Calculated properties

Task: estimate the r2SCAN+rVV10 result for the reaction N(surface) + 3/2 F2(g) → 3 F(surface) + 1/2 N2(g) on rearranged form of amorphous Si3N4 with F and NH, after replacing 5.2 N per nm² by 3 F each (1.16 nm² cell) (remark: not checked against measurements; a rebuilt layer, which a real surface needn't reach; its edge-sharing tetrahedra may be unusually reactive; one patch of a glass that a learned potential made).
Answer: integral reaction energy at this coverage, averaged from zero coverage -11.00 eV

Task: estimate the B2GP-PLYP-D3(BJ)//ωB97X-D3(BJ) result for the gas-phase dissociative ionization e⁻ + InCl2(NH2) → InCl(NH2)⁺ + Cl + 2 e⁻ (remark: not checked against measurements).
Answer: minimum energy thermochemically required for the reaction at 0 K 11.22 eV